Simulation summary

optB88-vdW//rev-vdW-DF2 predicts that the reaction HCOOH* + F* → HCOO* + HF* on Ru(0001) precovered with 11.8 F per nm² (simulation cell of 1.02 nm² in the surface plane) (remark: the same calculation in rev-vdW-DF2 missed its lab check on clean surfaces' barriers; an adsorbed state may be short-lived; only an estimate, as no saddle converged) has a reverse activation barrier from the separately adsorbed products of 1.18 eV.
RPBE//rev-vdW-DF2 gives SiH2I2* → SiHI2* + H* over Si-terminated tetragonal MoSi2(112) in the presence of 2.4 (CH3)3CN per nm² (simulation cell of 1.65 nm² in the surface plane) (remark: the barrier may be too low, as DFT didn't follow the whole path) a reverse activation barrier from the separately adsorbed products of 0.84 eV and an energy of the transition state relative to the gas-phase reactant of 1.14 eV.
RPBE//rev-vdW-DF2 gives the reaction MoOCl4* → MoCl4* + O* on Mo(321) precovered with 7.2 Cl per nm² (1.11 nm² cell) (remark: the layer rearranges into a higher form than its reference, and a lower one may exist; an adsorbed state may be short-lived; it may split as it lands; further bonds break past the saddle) a reverse activation barrier from the separately adsorbed products of 1.45 eV.
optB88-vdW//rev-vdW-DF2 gives SiH3CH3* → SiH2CH3* + H* on the Ni-terminated (100) surface of δ-Ni2Si (b < a < c setting) with 2.9 PF3/nm² preadsorbed (simulation cell of 1.05 nm² in the surface plane) (remark: the same calculation in rev-vdW-DF2 missed its lab check on clean surfaces' barriers; the layer rearranges into a higher form than its reference, and a lower one may exist) a reverse activation barrier from the separately adsorbed products of 0.60 eV, an energy of the transition state relative to the gas-phase reactant of -1.32 eV and an energy of the transition state less that on the clean surface, both relative to the gas of 0.14 eV.